Calculated properties

At the harmonic transition-state theory on rev-vdW-DF2 level, the elementary step *SiH3CH3 → *SiH2CH3 + *H on Si-terminated C54-TiSi2(111) in the presence of 4.4 preadsorbed CH3CH(CH3)O per nm² (periodic surface cell of 1.36 square nanometres) (remark: this method missed its lab check on clean surfaces' barriers; the layer has a lower arrangement that the search missed; the saddle has no imaginary mode on a rigid slab; the surface itself rearranges; counts from the reactant's rearranged layer; the top may be too high, as its layer is in a higher form than the reactant's; the search may have missed a lower arrangement of the layer; may be too fast, as any rise to the separated fragments isn't counted; a reactant or product has no intact minimum) shows a log10 of the reaction probability per collision from the gas (300 °C, if the layer doesn't block it) of -14.4.